First-principles data

isolated neutral Zr–Sn atom pair, energies in the center-of-mass system, collision at zero impact parameter, lowest state found; scalar-relativistic CCSD(T) (remark: not checked against measurements; less sure, as one determinant describes the pair poorly); internuclear separation at closest approach for E = 3 eV 1.985 Å; internuclear separation at closest approach for E = 10 eV 1.780 Å; internuclear separation at closest approach for E = 3000 eV 0.494 Å
formation of cyclo[CH(O)CHCHCHCHCH]* and H* from cyclo[CH(O)CHCH₂CHCHCH]* on the Ir(111) facet; harmonic transition-state theory on r2SCAN+rVV10//rev-vdW-DF2 (remark: the same calculation in rev-vdW-DF2 missed its lab check on barriers); log10 k_fwd (s⁻¹) at 200 °C 7.8; log10 k_fwd (s⁻¹) at 300 °C 8.8; log10 k_fwd (s⁻¹) at 400 °C 9.5; common logarithm of the rate constant of the back reaction in s⁻¹ per site, at 300 °C and unit coverages 4.3
clean (110) facet of Mo, reaction Ru(chd)(CO)3 → Ru(chd)(CO)2* + CO* (Ru(chd)(CO)3 = tricarbonyl(1,3-cyclohexadiene)ruthenium), A = 1.12 nm² per cell; r2SCAN+rVV10 (remark: this method missed its lab check on barriers); activation barrier from the adsorbed state 0.36 eV; transition-state level, with the zero of energy at the separated reactants -5.26 eV
180° DW on (314̄0) in wurtzite-type GaN, IDB* inversion domain boundary, kinks every 3½ unit cells, wall step by motion of these kinks, biaxial strain of -3% normal to the c axis; r2SCAN+rVV10 (remark: not checked against measurements; small changes of the gap are unreliable); calculated band-gap energy (of a single domain, on the supercell's k-mesh) 2.44 eV; calculated band-gap energy (with the walls, on the supercell's k-mesh) 2.53 eV; valence-band edge shift with respect to the single domain -0.02 eV; CBO relative to a single domain 0.07 eV
the reaction SiBrI2* → SiBrI* + I* on Si-terminated Mo3Si(110); rev-vdW-DF2 (remark: this method missed its lab check); E_a from the adsorbed reactant 0.18 eV
a 3-atom Ni cluster on monolayer WSe2; r2SCAN+rVV10 (remark: this method missed its lab check; reactions weren't searched for, so a lower one may exist); ΔE (surface-bond-breaking vs lowest-energy intact configuration) -1.60 eV
the gas-phase reaction Ta((CH3)3CN)(N(CH3)2)3 → Ta(N(CH3)2)3 + (CH3)3CN; r2SCAN-D4//PBE0-D3(BJ) (remark: not checked against measurements; a species has a lower, rearranged form); reaction enthalpy Δ_rH at T = 298 K 581.7 kJ mol⁻¹
bare Rh(111), C atom (bonded to H and 2 C, and to Rh of the surface; C-C 1.47 to 1.50 Å, C-surface Rh 2.09 Å) of intact adsorbed Ru(EtCp)2, coverage 1.01 per nm²; r2SCAN ΔSCF on r2SCAN+rVV10 geometries (remark: its lab check passed, but had no case like this; partly dissociated, with a bond stretched by over 18%); binding energy of the C 1s photoemission line (zero at the Fermi level, calibrated using one measured line) 283.60 eV
diamond cubic elemental silicon, O–S defect pair (Oᵢ–S_Si), charge 0, Cs symmetry, atom: the defect's O, with 2 Si as neighbours; DFT-r2SCAN; on-site force constant along the stiffest axis (all other atoms fixed) 40.4 eV/Å²; middle eigenvalue of the on-site force-constant matrix with all other atoms held fixed 5.30 eV/Å²; smallest eigenvalue of the on-site force-constant matrix with all other atoms held fixed 1.98 eV/Å²
amorphous In-Ga-Zn oxide (In:Ga:Zn = 1:3:6), O atom (bonded to 1 In, 1 Ga and 1 Zn; 2.97 Å from the defect) at an O vacancy holding two H (charge 0; as two H on metals; the missing O was bonded to 1 In, 1 Ga and 2 Zn; nearest metals Ga at 1.8 Å, Zn at 1.8 Å, Zn at 2.5 Å, In at 2.9 Å and Zn at 3.5 Å); HSE06 on r2SCAN geometries (remark: such values missed their lab check; a learned potential made the glass; includes a lasting rearrangement of the glass); ¹⁷O QCC (C_Q) 4.42 MHz
reaction Al(CH₃)₂Cl* + RhF₆* → Al(CH₃)₂ClF* + RhF₅* on the Al/Rh-terminated RhAl(110) surface; RPBE//rev-vdW-DF2 (remark: no saddle, as the path falls straight to the products; further bonds break past the saddle; the top lies below the separated reactants or products); E_max(proposed path) − ΣE(separately adsorbed reactants) -0.94 eV
gas-phase reaction B(iPr)Cl2 → BHCl2 + propene; PBE0-D3(BJ) (remark: not checked against measurements); reaction enthalpy ΔH_r at T = 298 K 140.7 kJ mol⁻¹; reaction entropy at a temperature of 298 K and a pressure of 1 bar 160 J/(mol K)
cubic ruthenium monoaluminide (space group Pm3̄m, #221), suspended (110)-oriented film, 1.05 nm in thickness,, 5 atomic planes, ordered array of 7.9 O adatoms per nm² on the upper surface, at 300 K, current flow in the [11̄0] direction; PBEsol on rescaled r2SCAN geometries (remark: not checked against measurements; functionals differ widely on its moments); ballistic-limit G/W (chemical potential shift Δμ = -0.2 eV) 11.6 G₀/nm; ballistic-limit G/W (chemical potential shift Δμ = -0.1 eV) 11.0 G₀/nm; ballistic-limit G/W (chemical potential shift Δμ = +0.1 eV) 9.43 G₀/nm; ballistic-limit G/W (chemical potential shift Δμ = +0.2 eV) 8.14 G₀/nm
Re(0001) with its terrace covered by 1.0 F per nm², etch step *ReF4 + *F → ReF5(g) (the Re is an adatom, and takes F from the terrace), surface area of 1.05 nm² per cell; transition-state theory on rev-vdW-DF2//r2SCAN+rVV10 (remark: not checked against measurements; a higher saddle may lie on the way; the products lie above the transition state); decimal logarithm of the rate constant for surmounting the barrier (s⁻¹) at T = 25 °C 0.6; decimal logarithm of the rate constant for surmounting the barrier (s⁻¹) at T = 250 °C 5.7; decimal logarithm of the rate constant for surmounting the barrier (s⁻¹) at T = 600 °C 8.4
amorphous In2O3, In atom (bonded to 6 O at 2.10 to 2.26 Å), defect-free, quenched sample 4; r2SCAN with semicore states (remark: such values missed their lab check, which had only other elements; a learned potential made the glass); quadrupole coupling constant C_Q of ¹¹⁵In 156 MHz
the gas-phase reaction Al(CH3)ClF → AlF + CH3Cl; r2SCAN+rVV10//PBE0-D3(BJ) (remark: the same calculation in ωB97M-V missed its lab check on main-group barriers; a bond opens before this saddle, over an unknown barrier); one-step enthalpy of activation, 298 K 413.9 kJ mol⁻¹